Simulation summary

Q: What does LAK on r2SCAN geometries give for an In atom (neighbours O at 2.07, 2.08 and 2.15 Å; nearest metal Ga at 2.93 Å; 1.99 Å from the defect) with the most spin in its sphere at an O vacancy with one H 2.5 Å away (charge 0; as H on metal; the missing O was bonded to 1 In, 1 Ga and 1 Zn; the metals nearest to the vacant site are In at 2.0 Å, Zn at 2.2 Å, In at 2.6 Å, Ga at 3.1 Å and Zn at 3.1 Å) in low-density amorphous InGaZnO₄ (5.24 g/cm³) (remark: a learned potential made the glass; this form is never the stable one in HSE06)?
A: The local s spin magnetization inside the PAW sphere is 0.142 electrons, the np↑ − np↓ within the atomic PAW sphere is 0.126 electrons and the atomic d spin population ρd within the PAW radius is -0.006 electrons.